DFT (r2SCAN) run on wurtzite GaN in P6_3mc, Ca–F defect pair (Ca_Ga–F_i), charge -1, C1 symmetry, local vibrational mode: the 5th highest of 9, mostly of atoms other than the defect's F, in a phonon gap finished: modal KE fraction (N neighbour, 2.36 Å from defect F) = 0.59, kinetic energy fraction of the mode localized on a Ca neighbor at 2.18 Å from the defect F = 0.13, KE(defect F)/KE(mode) = 0.09, kinetic energy fraction of the mode localized on a Ga neighbor at 2.11 Å from the defect F = 0.03